PBE run on InGaPSb in Pmm2, #25, (100) biaxial strain, ε = +2.4% finished: calculated band gap = 0.00 eV
MACE-MPA-0 (machine-learned potential) run on WB4 in Immm, #71, (001) biaxial strain, ε = +0.75% finished: lowest optical phonon at the zone centre (negative if imaginary) = 228.5 cm⁻¹